Simulation summary

Q: What does binary-encounter-Bethe (BEB) theory on Hartree-Fock orbitals with an ωB97M-V threshold give for gaseous ZnMe2(py) (name: dimethyl(pyridine)zinc) (remark: not checked against measurements)?
A: The peak total electron-impact ionisation cross-section is 20.7 Å² and the peak position of the electron-impact ionization cross section is 77 eV.

Task: estimate the PBEsol on HSE06 geometries result for a substitutional Te atom (Te_Si) in diamond cubic Si (charge +1, spin 1/2, about Td symmetry, nucleus: Si with 4 Si at 2.35 to 2.36 Å, 3.87 Å from the atom with the most spin, mean of 12 alike) (remark: probably depends on the cell's size; sensitive to the k-mesh; the isotropic part lacks core polarization).
Answer: A_iso(²⁹Si) -1.40 MHz and axial component b of the ²⁹Si hyperfine tensor (A∥ = a + 2b) -0.52 MHz

Q: What does LDA on r2SCAN+rVV10 geometries give for a slab of hexagonal wurtzite AlN(0001) in contact on both sides with the N-terminated surface of short-circuited WN(0001) electrodes (8 cation planes thick, NiAs-type WN strained to fit the film, abrupt single-domain model) (remark: not checked against measurements; an electrode reconstructed; sensitive to spin)?
A: The out-of-plane internal field E_int in the film (positive if parallel to the polarization) is 0.4 MV/cm.

Task: estimate the DFT-LDA result for wurtzite Al0.67Sc0.33N alloyed with La at 8.33% of the cation sites ((0001) film at -1% biaxial strain, one quasi-random Al28Sc16La4N48 cell, single domain) (remark: the same calculation in r2SCAN+rVV10 missed its lab check).
Answer: d33,f along the film normal 11.14 pm/V

Task: estimate the HSE06-D3(BJ)//r2SCAN+rVV10 result for the reaction In(HCOO)* + 2 F* → In vacancy + InF2(HCOO)(g) at a top In atom (originally bonded to 3 O and 3 F) on F-terminated bixbyite In2O3(111) (3.4 F nm⁻²) (1.78 nm² cell) (remark: not checked against measurements; a state may be metastable).
Answer: desorption energy of the volatile etch product 5.67 eV

Task: estimate the PBEsol on rescaled r2SCAN geometries result for a freestanding (110) thin film (t = 0.7 nm) of Nb [No. 229] (3 atomic layers, 300 K, current along [001]) (remark: not checked against measurements).
Answer: ballistic conductance per unit width at E − EF = -0.2 eV 16.7 G₀/nm, ballistic conductance per unit width at E − EF = -0.1 eV 16.9 G₀/nm, ballistic conductance per unit width at E − EF = +0.1 eV 15.4 G₀/nm and ballistic conductance per unit width at E − EF = +0.2 eV 14.9 G₀/nm

Q: What does r²SCAN give for a freestanding (110) thin film (t = 0.67 nm) of W [No. 229] (3 atomic layers, with 7 H atoms/nm² adsorbed in an ordered layer on the top face, 300 K, current along [1-1-1], by projection on atomic spheres)?
A: The ballistic conductance fraction on the H adatoms is 0.3 %, the layer-resolved ballistic conductance fraction (layer 1 from the top) is 36.9 %, the layer-resolved ballistic conductance fraction (layer 2 from the top) is 19.6 % and the layer-resolved ballistic conductance fraction (layer 3 from the top) is 43.2 %.

Q: What does RPBE-D3//r2SCAN+rVV10 give for AlCl3 adsorbed on InP(100)-(2×2), ending in P dimers with one H each (coverage 0.72 per nm², intact) (remark: not checked against measurements)?
A: The adsorption energy with respect to 1/2 Al2Cl6(g) is -1.12 eV.

Task: estimate the GGA-PBEsol result for SrHg2 [No. 74] (r2SCAN structure, axes a < b < c).
Answer: average Fermi velocity 6.18 ×10⁵ m/s

Task: estimate the r2SCAN+rVV10//rev-vdW-DF2 result for *CH3C(C)CH2 → *CH3C(C)CH + *H on the Al/Ni-terminated NiAl(110) facet (remark: not checked against measurements).
Answer: reaction energy at infinite separation of the adsorbed species 0.13 eV

Q: What does r²SCAN give for Ge (Fd-3m) substitutionally doped with 1.4×10²¹ cm⁻³ Bi (3.12 at.%) (periodic array of neutral dopants, at the undoped r2SCAN lattice, no spin-orbit coupling, conduction band edge taken at L) (remark: not checked against measurements; the sampled k-points may miss some valleys)?
A: The Fermi energy measured from the bottom of the conduction band in the dopant-free host with as many added electrons and a uniform neutralizing background is 0.523 eV.

Task: estimate the rev-vdW-DF2 result for substitutional In at a top-layer Si site of the Si-terminated C54-TiSi2(111) surface (axes a < b < c) (remark: this method missed its lab check on pure metals; the clean surface is partly reconstructed).
Answer: formation energy of substitutional In at the Si site relative to InH3(g) − 3/2 H2(g) and Si(s) -2.08 eV and ΔE_seg (this site minus the equivalent site at 4.4 Å depth) -1.63 eV

Task: estimate the r²SCAN result for an O atom (neighbours Ga at 1.81 Å (which has 4 O), Zn at 1.90 Å (4 O), In at 2.08 Å (4 O); 2.91 Å from the defect) at interstitial H (charge -1; as H on metal; nearest metals In at 1.8 Å, Ga at 2.7 Å, Zn at 2.9 Å, Ga at 2.9 Å and In at 2.9 Å) in a-InGaZnO4 obtained at a quenching rate of 3 K ps⁻¹ (remark: not checked against measurements; a learned potential made the glass; usually not the lowest form at this charge; includes a lasting rearrangement of the glass; without the cell's charged background, about 0.2 eV higher per unit of positive charge; with the core hole its sign may differ).
Answer: initial-state chemical shift of the O 1s binding energy from its mean in the defect-free film -0.07 eV and initial-state ΔBE(O 1s) vs. the same atom without the defect 0.29 eV

Task: estimate the TASK result for pseudomorphic In0.5Al0.5As on In0.5Ga0.5As(001) (interface 1) (remark: the alloy is an ordered stand-in; the same calculation in HSE06 missed its lab check).
Answer: valence band offset (VBM of In0.5Ga0.5As less that of In0.5Al0.5As) 0.26 eV

Task: estimate the r2SCAN + T-matrix and Boltzmann transport result for an As substitutional on N (As_N) in 2H-AlN (charge +2, 2 unpaired electrons, no free-carrier scattering, 1e20 defects/cm³) (remark: this method missed its lab check on dopants that give free carriers; the defect's scattering is probably a little low; leaves out scattering by the defect's spin or reorientation; rough, as its electronic state depends on the k-points).
Answer: mean inverse phonon lifetime at 2 THz from defect-induced force-constant changes alone 10 ns⁻¹, mean inverse phonon lifetime at 3 THz from defect-induced force-constant changes alone 110 ns⁻¹, mean inverse phonon lifetime at 4 THz from defect-induced force-constant changes alone 250 ns⁻¹, mean inverse phonon lifetime at 6 THz from defect-induced force-constant changes alone 260 ns⁻¹, mean inverse phonon lifetime at 8 THz from defect-induced force-constant changes alone 170 ns⁻¹ and mean inverse phonon lifetime at 12 THz from defect-induced force-constant changes alone 190 ns⁻¹

Task: estimate the RPBE//rev-vdW-DF2 result for the MoO(C6H6)* fragmentation step giving MoO* + C6H6* on an Mo(110) slab (remark: the saddle has no imaginary mode on a rigid slab).
Answer: activation energy from the adsorbed reactant 0.57 eV

Q: What does r2SCAN+rVV10 give for one Ne atom in hydrogenated amorphous silicon (a-Si:H) containing 10% hydrogen (H12Si108 supercell) (at one cell's bottleneck, in a ring of 9 Si atoms, centred 2.25 Å from the nearest atom of the undisturbed glass, closest contact Ne to Si 2.47 Å, at the transition state) (remark: a learned potential made the glass)?
A: The harmonic vibrational frequency of the guest's highest mode with the glass atoms frozen is 350 cm-1 and the harmonic wavenumber ν̃ of the 2nd highest guest mode in a rigid glass matrix is 330 cm-1.

Task: estimate the r2SCAN+rVV10 result for the reaction Zr(NMe2)4 → C8H23N4Zr* + H* (by C-H scission; Zr(NMe2)4 = tetrakis(dimethylamido)zirconium) at a full inhibitor layer of butanethiol (bound by BuSH → C4H9S* + ½ H2; 6.1 per nm²), less one molecule per cell, on bare copper(111) (1.48 nm² cell).
Answer: length of the reacting C–H bond in the transition-state structure 2.38 angstrom, length of the reacting H–Cu bond in the transition-state structure 1.56 angstrom and length of the reacting C–Cu bond in the transition-state structure 3.35 angstrom

Q: What does r2SCAN ΔSCF give for a Ga atom (neighbours O at 1.81, 1.84, 1.86 and 1.91 Å; nearest metal Ga at 2.71 Å; 3.41 Å from the defect) at an O vacancy (charge +2; the missing O was bonded to 1 In and 2 Ga; nearest metals Ga at 2.1 Å, In at 2.1 Å, Ga at 2.2 Å, Ga at 2.6 Å and Ga at 3.4 Å) in amorphous In-Ga oxide (In:Ga = 1:2) (remark: not checked against measurements; a learned potential made the glass; includes a lasting rearrangement of the glass; without the cell's charged background, about 0.2 eV higher per unit of positive charge)?
A: The ΔEB(Ga 2p) with respect to the pristine-film Ga average is 0.42 eV.

Task: estimate the r2SCAN+rVV10 result for Ce-substituted Pbca Hf0.5Zr0.5O2 (antipolar orthorhombic), Ce/(all cations) = 25% (stress-free, one quasi-random Hf12Zr12Ce8O64 cell).
Answer: volume per cation site 35.29 Å³

Q: What does HISS give for N on O's site in amorphous In-Ga-Zn oxide (In:Ga:Zn = 1:3:2) (at an O site originally bonded to Ga at 1.84 Å, Zn at 1.98 Å, Ga at 2.01 Å, Zn at 2.16 Å, Fermi level at the conduction band minimum, against ½N2 and ½O2) (remark: a learned potential made the glass; not checked against measurements, and a related check on crystals missed; one site in one model)?
A: The E_f (q = +1) is 5.75 eV and the E_f (q = -1) is 2.97 eV.

Task: estimate the transition-state theory on CCSD(T)//PBE0-D3(BJ) result for the gas-phase reaction Ga(NMe2)3 + H2O → Ga(NMe2)2(OH) + HNMe2 (remark: not checked against measurements; the reactants first form a complex; the barrier from the reactants' complex may be much higher).
Answer: base-10 logarithm of the per-molecule reaction rate in s⁻¹ at 200 °C and p(co-reactant) = 100 Pa 4.1, base-10 logarithm of the per-molecule reaction rate in s⁻¹ at 300 °C and p(co-reactant) = 100 Pa 3.8 and base-10 logarithm of the per-molecule reaction rate in s⁻¹ at 400 °C and p(co-reactant) = 100 Pa 3.6

Q: What does PBE0-D3(BJ) give for the gas-phase reaction Ti(NHMe)4 → Ti(NHMe)3 + NHMe (remark: not checked against measurements)?
A: The bond dissociation enthalpy at 298 K is 325.0 kJ/mol and the reaction entropy at 298 K and 1 bar is 172 J/(mol K).

Q: What does r2SCAN with HSE06 band edges give for interstitial Ti (Ti_i) in ordered Hf0.5Zr0.5O2 [No. 65] (remark: a lower state may be missing)?
A: The most positive thermodynamically stable charge state is 4 e.

Q: What does scalar-relativistic ωB97M-V give for an isolated Mo⁰–Cd⁰ atom pair (lowest electronic state found, classical scattering by the repulsive part of the potential, by centre-of-mass energy) (remark: not checked against measurements)?
A: The diffusion cross section at 100 eV is 5.12 Å², the diffusion cross section at 300 eV is 3.20 Å², the diffusion cross section at 1000 eV is 1.83 Å² and the diffusion cross section at 3000 eV is 0.995 Å².

Q: What does transition-state theory on PBEsol with r2SCAN+rVV10's prefactor give for a single Cu adatom on one layer of pseudomorphic Pd on Ru(0001) (remark: not checked against measurements; the added element's arrangement is assumed; only a scale, as the barrier is under 3 kT)?
A: The adatom hop rate per path along the easy diffusion direction at 250 °C is 2.1e+11 s⁻¹ and the adatom hop rate per path along the easy diffusion direction at 400 °C is 3.5e+11 s⁻¹.

Task: estimate the LAK ΔSCF on r2SCAN geometries result for an In atom (with a share of the trapped electrons; neighbours O at 2.13, 2.20, 2.21 and 2.32 Å; nearest metal Ga at 2.70 Å; 2.87 Å from the defect) at interstitial H (charge -1; as a hydroxyl; nearest metals Zn at 2.5 Å, Ga at 2.6 Å, In at 2.8 Å, In at 2.9 Å and In at 3.0 Å) in amorphous indium gallium zinc oxide with an atomic ratio of In:Ga:Zn = 2:3:1 (remark: not checked against measurements; a learned potential made the glass; metals trap two of the electrons, and in HSE06 such forms are almost never as stable as charge +1; includes a lasting rearrangement of the glass; without the cell's charged background, about 0.2 eV higher per unit of positive charge).
Answer: ΔEB(In 3d) with respect to the pristine-film In average -0.54 eV

Q: What does RPBE on rescaled r2SCAN geometries give for a freestanding (101) thin film (t = 0.59 nm) of MoSi2 [No. 139] (6 atomic layers, both faces Si-terminated and cut 0.99 Å above the next Mo layer, with 7.4 O atoms/nm² adsorbed in an ordered layer on the top face) (remark: not checked against measurements)?
A: The surface binding energy per adsorbed O atom with respect to ½ O2 (negative if favourable, not ZPE-corrected) is -2.88 eV.

Q: What does ωB97M-V/SMD//B3LYP-D4 give for the first transition state in the aqueous cleavage of the Ga-O bond of Ga(OH)F(H2O)-OGa(OH)2(H2O) (a cluster model of Ga2O3) by H2O2 (keeping its O-O bond) (3 further explicit waters, etchant at 1 mol/L, a path on which the metal first binds the new group; at this point: Ga-O forms)?
A: The Ga–O(leaving group) Wiberg bond index is 0.54, the central Ga atomic charge (IAO) is 1.45 e, the IAO charge on the leaving O is -0.83 e and the Ga-O Wiberg bond order (forming bond) is 0.04.

Q: What does PBEsol on rescaled r2SCAN geometries give for B trapped at a vacancy of Ti in TiN [Fm-3m] (remark: not checked against measurements)?
A: The common logarithm of the vacancy content per matrix atom that puts half of the B in B–vacancy complexes at 100 °C is -53.1, the common logarithm of the vacancy content per matrix atom that puts half of the B in B–vacancy complexes at 400 °C is -29.6 and the common logarithm of the vacancy content per matrix atom that puts half of the B in B–vacancy complexes at 800 °C is -18.7.

Task: estimate the r²SCAN result for Ca-doped polar orthorhombic HfO2 (Pca2₁) with Ca on 3.12% of cation sites and charge-compensating vacancies on 1.56% of O sites (clamped to the polar phase's (001) plane at -1% biaxial strain, in its own lowest orientation, one quasi-random Hf31CaO63 cell) (remark: not checked against measurements).
Answer: energy difference from the polar Pca2_1 film, E − E_film(Pca2_1) 0.0 meV per formula unit

Task: estimate the PBEsol (partly with r2SCAN force constants) + T-matrix and Boltzmann transport result for a H substitutional on Sb (H_Sb) in GaSb-I (charge -2, H relaxed off the site, like an interstitial beside a vacancy, no free-carrier scattering) (remark: the same calculation in r2SCAN missed its lab check on dopants that give free carriers; the defect's scattering is probably a little low; from a small supercell, whose images affect the defect strongly; the host's gap nearly or wholly closes in this functional; rough, as an atom is too loosely held to be harmonic).
Answer: kL (300 K, defect conc. 1e17 cm⁻³) 29.5 W m-1 K-1, κL at 300 K with 1 × 10¹⁸ defects/cm³ 26.7 W m-1 K-1, κL at 300 K with 1 × 10¹⁹ defects/cm³ 17.1 W m-1 K-1 and lattice thermal conductivity (LTC) with 1 × 10^20 defects/cm^3 at T = 300 K 6.20 W m-1 K-1